DFT results

| formula | case | functional | remark | result |
|---|---|---|---|---|
| bare Si(100) surface, p(2×2) buckled-dimer reconstruction | reaction Zr(NEtMe)4 → Zr(NEtMe)3* + NEtMe* (dissociative adsorption), cell area 1.18 nm² | r2SCAN+rVV10 | crowded by its periodic images; the saddle covers only a later part of the step | change in the supercell dipole moment along the outward surface normal from the pre-reaction surface to the TS 0.82 e Å; Hirshfeld charge on the reacting Zr atom in the transition state 0.86 e; Hirshfeld charge on the reacting N atom in the transition state -0.17 e |
| α-SiO2 (cristobalite) (101) with 4.9 surface Si-CH3 moieties per nm² | etch step (*O)3Si(CH3) + HF(g) + NH3(g) → (*O)2SiF(CH3) + *OH + NH3(g) (HF breaking the Si-O back bond, with NH3 as the proton's relay), cell area 1.63 nm² | r2SCAN+rVV10 | - | post-reaction outward dipole of the simulation cell minus that of the pre-reaction surface (any gas-phase product excluded) -0.17 e Å |
| Ge(111), with one H on each top Ge atom | etch step (*Ge)GeCl3 + HF(g) + H2O(g) → *GeH + GeCl3F(g) + H2O(g) (HF breaking the last Ge-Ge back bond, with H2O as the proton's relay), 1.25 nm² cell | r2SCAN+rVV10 | - | Δμ_z per cell (TS − initial surface, z pointing out of the surface) 0.11 e Å; Hirshfeld charge on the reacting F atom at the transition state -0.22 e; Hirshfeld charge on the reacting O atom at the transition state -0.14 e; post-reaction outward dipole of the simulation cell minus that of the pre-reaction surface (any gas-phase product excluded) 0.45 e Å |